[r²SCAN+rVV10] triclinic C₁₂H₁₀N₂S₆ in P1̄, triclinic: conduction-band effective mass along b = 4.1 m_e
[r²SCAN] CuMg2(PO4)2 in P-1: electron effective mass at 8° from [110] = 15 m_e, electron effective mass at 15° from [11̄0] = 31 m_e
[r²SCAN] tetragonal RhRb₂F₅ in P4/mmm, tetragonal: conduction-band effective mass parallel to the ab plane = 22 m_e, electron effective mass along the c axis = 0.27 m_e
[r²SCAN+rVV10] monoclinic InBa₅Te₆ in C2/m, monoclinic: electron mass 4° off the c-axis = 8.2 m_e, electron effective mass at 4° from the normal to the bc plane = 12 m_e, conduction-band effective mass along b = 13 m_e
[r²SCAN] monoclinic UCe₂Li₃Se₆ in C2/m, monoclinic: electron effective mass along the a axis = 0.56 m_e, conduction-band effective mass along b = 0.56 m_e, out-of-plane (⊥ ab) electron effective mass m* = 0.61 m_e
[r²SCAN+rVV10] C7H3NF2 in P-1: electron effective mass at 14° from [011] = 1.5 m_e, electron effective mass at 19° from the normal to the bc plane = 6.0 m_e, electron effective mass at 13° from [011̄] = 9.8 m_e
[r²SCAN] LaMnInS3 in Pnma: electron effective mass along the c axis = 1.8 m_e, conduction-band effective mass along b = 2.1 m_e, electron effective mass along the a axis = 10 m_e
[r²SCAN+rVV10] trigonal Sn₃I₄Br₂ in P3̄m1, trigonal: conduction-band effective mass parallel to the ab plane = 0.31 m_e, electron effective mass along the c axis = 31 m_e